DFT results

AlB2-type VB2 (space group P6/mmm), on the lattice of MnB2 | vdW-DF2 | density of states N(E) averaged over approximately EF ± 0.4 eV: 0.364 states/eV per atom
TiNb3SSe7 (space group P3m1, no. 156) | optB88-vdW | density of states N(E) averaged over approximately EF ± 0.4 eV: 0.527 states/eV per atom